Crystal  Space group  System  Functional  Remark  Result
magnesium diiodide  R-3m, no. 166  (0001) biaxial strain, ε = -0.8%  DFT-LDA  -  calculated energy band gap 3.1 eV
ZrCrN2  P4/mmm  -  DFT (PBEsol)  -  compression modulus 246 GPa
rocksalt calcium monosulfide  Fm-3m, no. 225  -  DFT (PBE)  -  mh* (harmonic average over directions) 0.506 m_e
In₃ScBi₂Sb₂Te₁₂  -  isolated sheet, strained +1.5% along both in-plane axes  DFT (PBE)  -  E(ε) − E(0) 2.944 meV atom⁻¹; average in-plane stress (tensile positive) 0.952 N/m
PdIrFe₂  P4/mmm, no. 123  under biaxial strain of +1.6% in the (001) plane, other dimensions fixed  DFT (PBE)  -  magnetic moment 0.0 μ_B/atom
hexagonal lanthanum sesquioxide  P-3m1, no. 164  (10-10) biaxial strain, ε = +1.5%  DFT (PBEsol)  doubtful  electron effective mass m* 1.33 m_e
InVLu  Fmm2, no. 42  (010) biaxial strain, ε = -0.75%  DFT (PBEsol)  -  lattice parameter a 4.778 angstrom; unit-cell parameter b 4.852 angstrom; cell length c 10.55 angstrom; theoretical density 9.253 g/cm^3; average distance from each atom to its closest neighbor 2.871 angstrom; minimum first-shell distance around Lu 2.938 angstrom
ordered Hf₀.₅Zr₀.₅NbN₂  P2/m, no. 10  keeping the HfTiNb₂N₄ lattice  DFT (PBEsol)  -  electronic DOS in a window of about ±0.2 eV centered on the Fermi energy 0.328 states/eV per atom